HSE06 + spin-orbit coupling run on InAs/Cd0.375Mg0.625Se on GaAs0.1875Sb0.8125(110) finished: band offset VBM(InAs) − VBM(Cd₀.₃₇₅Mg₀.₆₂₅Se) = 1.431 eV, theoretical band gap Eg of InAs = 0.340 eV, theoretical band gap Eg of Cd₀.₃₇₅Mg₀.₆₂₅Se = 2.553 eV
r2SCAN with hybrid band edges run on amorphous Nb₂O₅–ML WS₂ interface (remark: a learned potential made the glass; this method failed its lab check) finished: ΔEc (barrier for electrons) = -0.037 eV, ΔEv (barrier for holes) = 3.216 eV
HSE06 + spin-orbit coupling run on InAs₁₋ₓPₓ (x = 0.25)/InAs₁₋ₓPₓ (x = 0.4375) heterojunction on InAs₀.₅₆₂₅P₀.₄₃₇₅(001) finished: band offset CBM(InAs₀.₅₆₂₅P₀.₄₃₇₅) − CBM(InAs₀.₇₅P₀.₂₅) = 0.079 eV, band offset VBM(InAs₀.₇₅P₀.₂₅) − VBM(InAs₀.₅₆₂₅P₀.₄₃₇₅) = 0.111 eV, theoretical band gap Eg of InAs₀.₇₅P₀.₂₅ = 0.551 eV, theoretical band gap Eg of InAs₀.₅₆₂₅P₀.₄₃₇₅ = 0.741 eV
r2SCAN+rVV10 run on CdZnTe₂(001) [zincblende (100)]/MnO(100) interface finished: work of separation W_sep = 0.76 J m⁻², shortest nearest-neighbor distance across the interface = 2.01 angstrom, dipole-induced potential shift at the interface = 1.00 eV
dielectric-dependent PBE0 run on amorphous Zr0.9Ti0.1O2 on Ge7Sn (remark: a learned potential made the glass; this method failed its lab check) finished: theoretical Eg,ins = 5.526 eV
r2SCAN with hybrid band edges run on amorphous In₀.₇Ti₀.₃O₁.₆₅–4H-SiC interface (remark: a learned potential made the glass; this method failed a lab check: barrier for electrons) finished: ΔEc (barrier for electrons) = -1.777 eV
r2SCAN+rVV10 run on ThP(100)/Rb₂S₃(100) interface (remark: this method failed a lab check: work of separation) finished: work of separation W_sep = 1.01 J m⁻²
r2SCAN+rVV10 run on GaAs(110)/SiC₂N₄(110) interface finished: work of separation W_sep = 0.24 J m⁻², shortest nearest-neighbor distance across the interface = 2.54 angstrom, dipole-induced potential shift at the interface = 0.68 eV